Simulation summary

Calculations on NiCo2Te4 (Fd-3m, #227) with HSEsol yield a calculated E_g of 0.0 eV.
With PBE+D3, we obtain for Li2Be2CSe (P4mm, #99) (on the lattice of Li2Be2CTe) a calculated E_g of 0.9 eV.
With PBE, we obtain for GaAlSe3 (Imma, #74) (on the lattice of GaAlS3) a calculated E_g of 0.0 eV.
With WC, we obtain for Pb3Ge2Si (P3m1) a calculated E_g of 0.0 eV.